Simulation summary

PBEsol run on L10 NiZn [P4/mmm], (110) surface, 9.6 Å film finished: D(E) averaged from about 0.2 eV below to about 0.2 eV above EF = 0.408 states/eV per atom
PBE run on W2Re [Fmmm] finished: D(E) averaged from about 0.2 eV below to about 0.2 eV above EF = 0.750 states/eV per atom, avg. Fermi velocity vF = 6.771 10⁵ m/s
LDA run on delta-Al3Ni2 [P-3m1] finished: D(E) averaged from about 0.2 eV below to about 0.2 eV above EF = 0.259 states/eV per atom
PBEsol run on CoNiSi4 [P4/mmm], (101) surface, 12.3 Å film finished: D(E) averaged from about 0.2 eV below to about 0.2 eV above EF = 0.256 states/eV per atom
PBE run on HfTiCSi [Pmc21], (010) surface, 9.6 Å film finished: D(E) averaged from about 0.2 eV below to about 0.2 eV above EF = 0.493 states/eV per atom
LDA run on FeCoO4 [P2/m] finished: D(E) averaged from about 0.2 eV below to about 0.2 eV above EF = 0.716 states/eV per atom, electron spin polarization in an energy window around EF = -67.86 %, largest local spin magnetic moment μ_spin = 1.798 Bohr magnetons
PBEsol run on WC-type NbN(11-20) [P-6m2, No. 187], 4.4 Å thick film finished: D(E) averaged from about 0.2 eV below to about 0.2 eV above EF = 0.791 states/eV per atom
PBE run on orthorhombic MoCoSi(100) [Pnma, No. 62], 12.1 Å thick film finished: D(E) averaged from about 0.2 eV below to about 0.2 eV above EF = 0.960 states/eV per atom
LDA run on epsilon-TiO(10-10), 7.3 Å thick film finished: D(E) averaged from about 0.2 eV below to about 0.2 eV above EF = 0.757 states/eV per atom
PW91 run on fcc Cu(001), 8.9 Å thick film finished: D(E) averaged from about 0.2 eV below to about 0.2 eV above EF = 0.267 states/eV per atom
r²SCAN run on monoclinic TiMoNi4(110) [C2/m, No. 12], 7.5 Å thick film finished: D(E) averaged from about 0.2 eV below to about 0.2 eV above EF = 0.849 states/eV per atom
PBE run on CaLa5 [C2/m], (010) surface, 3.8 Å film finished: D(E) averaged from about 0.2 eV below to about 0.2 eV above EF = 2.172 states/eV per atom
revPBE+D3(BJ) run on tetragonal SnCuO2 [P4/nmm, No. 129] finished: D(E) averaged from about 0.2 eV below to about 0.2 eV above EF = 0.314 states/eV per atom
PBE+D2 run on tetragonal MoGeSi(110) [I4mm, No. 107], 9.2 Å thick film finished: D(E) averaged from about 0.2 eV below to about 0.2 eV above EF = 0.546 states/eV per atom
r²SCAN run on In, (001) film, about 11 Å thick (remark: doubtful: the k-mesh, or the interpolation on it, may be too coarse) finished: D(E) averaged from about 0.2 eV below to about 0.2 eV above EF = 0.469 states/eV per atom
PBEsol run on orthorhombic Ta3CN2(010) [Amm2, No. 38], 9.0 Å thick film finished: D(E) averaged from about 0.2 eV below to about 0.2 eV above EF = 0.496 states/eV per atom
PBEsol run on orthorhombic Nb2CN(100) [Imm2, No. 44], 4.5 Å thick film finished: D(E) averaged from about 0.2 eV below to about 0.2 eV above EF = 0.750 states/eV per atom
PBE run on L11 PtCu(10-10), 6.3 Å thick film finished: D(E) averaged from about 0.2 eV below to about 0.2 eV above EF = 0.834 states/eV per atom
SCAN run on tetragonal NaFeAs(100) [P4/nmm, No. 129], 9.7 Å thick film (remark: doubtful) finished: D(E) averaged from about 0.2 eV below to about 0.2 eV above EF = 0.794 states/eV per atom
PW91 run on Mn3Ir, film, in (0001) orientation,, ≈8-Å-thick layer finished: D(E) averaged from about 0.2 eV below to about 0.2 eV above EF = 1.125 states/eV per atom
RPBE+U run on TiSnO4, film, in (010) orientation,, ~10 Å thick ({110} of the parent tetragonal lattice), outermost O replaced by Se finished: D(E) averaged from about 0.2 eV below to about 0.2 eV above EF = 0.132 states/eV per atom
r²SCAN run on tetragonal Zr2Ni(101) [I4/mcm, No. 140], 6.0 Å thick film finished: D(E) averaged from about 0.2 eV below to about 0.2 eV above EF = 1.050 states/eV per atom
PBEsol run on InBi, film, in (100) orientation,, thickness of about 12 Å, with substitution of the outermost Bi by As (remark: doubtful) finished: D(E) averaged from about 0.2 eV below to about 0.2 eV above EF = 0.269 states/eV per atom
BLYP run on FeB-type TiSi(001) [Pnma, No. 62], 12.4 Å thick film finished: D(E) averaged from about 0.2 eV below to about 0.2 eV above EF = 0.786 states/eV per atom
revPBE run on rock-salt TiN [Fm-3m], (110) surface, 5.9 Å film finished: D(E) averaged from about 0.2 eV below to about 0.2 eV above EF = 0.554 states/eV per atom
PBEsol run on FeNiB2, film, in (010) orientation,, roughly 7 angstroms thick, using the ordered phase's crystallographic axes, outermost iron atoms replaced by manganese finished: D(E) averaged from about 0.2 eV below to about 0.2 eV above EF = 0.533 states/eV per atom, electron spin polarization in an energy window around EF = -9.09 %, largest local spin magnetic moment μ_spin = 2.685 Bohr magnetons
PBE run on Pt2GeSi, (100) film, about 8 Å thick ({110} on the underlying tetragonal axes), with Pd for the outermost Ge finished: D(E) averaged from about 0.2 eV below to about 0.2 eV above EF = 0.616 states/eV per atom
PW91 run on CaAg [Cmcm], (010) surface, 5.7 Å film (remark: doubtful) finished: D(E) averaged from about 0.2 eV below to about 0.2 eV above EF = 0.725 states/eV per atom
PBEsol run on FeB-type HfSi(001), 10.4 Å thick film finished: D(E) averaged from about 0.2 eV below to about 0.2 eV above EF = 0.624 states/eV per atom
RPBE run on orthorhombic PtGe2(100) [Pnnm, No. 58], 11.6 Å thick film finished: D(E) averaged from about 0.2 eV below to about 0.2 eV above EF = 0.481 states/eV per atom
revPBE run on InScNBi [P3m1], (11-20) surface, 5.3 Å film (remark: doubtful: the cells may differ in a second way, such as a distortion that only some of them made, so their differences needn't come from the stated change) finished: D(E) averaged from about 0.2 eV below to about 0.2 eV above EF = 0.280 states/eV per atom
PBEsol run on LiMoC2 [R-3m], (11-20) surface, 4.6 Å film finished: D(E) averaged from about 0.2 eV below to about 0.2 eV above EF = 0.484 states/eV per atom